DFT results

Copper on the silicon sublattice at the Si core of a basal 90° Shockley partial in hexagonal silicon carbide [P63mc, #186] (4H polytype, Burgers vector 1/3⟨1-100⟩, line along ⟨11-20⟩, glide plane (0001), core structure: glide set, with the single-period reconstruction, one defect per 12.3 Å of line) was studied in r2SCAN meta-GGA, where its d_NN(Cu) at the dislocation core, q = -1 equals 1.95 angstrom, its Loewdin partial charge of the copper atom at the dislocation core, for overall defect charge -1 equals 0.97 e, its distance from the dislocation core center to the most stable site, q = -1 equals 1.3 angstrom and its excess Voronoi volume, in the undecorated dislocation core, of the lowest-energy site for defect charge -1 equals 13.2 %.